When M-GdTaO4 is calculated with r2SCAN, the Gd root mean square displacement (1D RMSD) at 298 K is 0.063 Å, the Ta root mean square displacement (1D RMSD) at 298 K is 0.058 Å and the O root mean square displacement (1D RMSD) at 298 K is 0.078 Å.